Computed values

In experiments on unstrained BaO (NaCl type, Fm-3m), the smallest direct gap is 3.98 eV (single crystal, 2 K, direct gap at X point).
Task: estimate the HSE06 result for B1 BaO (under biaxial strain of +2.4% in the (001) plane).
Answer: computed lowest direct bandgap 3.118 eV